- VPuKO$_5$ [C2/c, monoclinic]: r2SCAN shifted to the HSE06 gap refractive index at 589 nm (nearly perpendicular to the bc plane) 1.94, refractive index at 589 nm (along b) 2.00, refractive index at 589 nm (at 3° from c) 2.29
- InAg$_5$F$_8$ [C2/m, monoclinic]: r2SCAN + SOC valence spin splitting 0.00 meV, valence spin splitting coefficient α 0.00 eV Å, conduction spin splitting 0.00 meV, conduction spin splitting coefficient α 0.00 eV Å
- MnPbBaSe$_3$ [Cmcm, orthorhombic]: r2SCAN+rVV10 electrons per atom (filled shells, Ba 5p) 6.0, band centre from the valence band top (filled shells, Ba 5p) -13.03 eV, electrons per atom (filled shells, Pb 6s) 2.0, band centre from the valence band top (filled shells, Pb 6s) -7.02 eV, electrons per atom (filled shells, Pb 6p) 1.7, electrons per atom (filled shells, Mn 3d) 5.4
- NiCuP$_2$O$_7$ [P$\bar{1}$, triclinic]: r2SCAN+U electron density of states mass 11 m_e, effective density of conduction states at 300 K 9.4e+20 per cm³, distance to the next conduction band of its spin 0.03 eV, hole mass 25 m_e, hole density of states mass 15 m_e, effective density of valence states at 300 K 1.5e+21 per cm³